Within r2SCAN ΔSCF on r2SCAN+rVV10 geometries, a Mo atom (in ClMoO2; bonded to 2 O and Cl, and to 2 O of the surface) of the adsorbed product of the step MoO2Cl2 → MoO2Cl* + Cl* on bare monoclinic HfO2(-111) (coverage 0.76 per nm²) (remark: its lab check passed, but had no case like this; its calibration, in a metal, may not carry over; the product may have lower forms; less sure, as electrons probably drifted into a level that the hole pulls down; functionals disagree widely; less sure for a transition metal in a compound) is found to have a core-level Mo 3d5/2 binding energy (from the vacuum level of the adsorbate-free surface, calibrated to one measured line) of 238.10 eV. Within PBEsol ΔSCF on r2SCAN+rVV10 geometries, a surface Mo atom (bonded to 10 Mo, and to C of the adsorbate; level with the adsorbate-free surface's top heavy atom; one of 3 alike) beside reacted AlMe2(OiPr) (split into C4H10AlO (on Mo) and CH3 (on Mo)) on bare Mo(110) (coverage 0.89 per nm²) (remark: its lab check passed, but had no case like this; other products may be lower) is found to have a core-level Mo 3d5/2 binding energy (from the Fermi level, calibrated to one measured line) of 227.74 eV and a core-level Mo 3d5/2 binding-energy shift (relative to the substrate's own line) of -0.16 eV.